An O atom (bonded to 2 In and 1 Zn; 3.23 Å from the defect) at an O vacancy holding one H (charge +1; as H on metal; the missing O was bonded to 1 In, 1 Ga and 1 Zn; nearest metals Zn at 1.9 Å, Ga at 2.0 Å, In at 2.2 Å, Ga at 2.6 Å and Ga at 2.9 Å) in amorphous form of InGaZnO4 was studied in r2SCAN (remark: such values missed their lab check; a learned potential made the glass), where its ¹⁷O quadrupole coupling C_Q (eQV_zz/h) equals 5.70 MHz and its asymmetry parameter η of the electric field gradient tensor equals 0.40.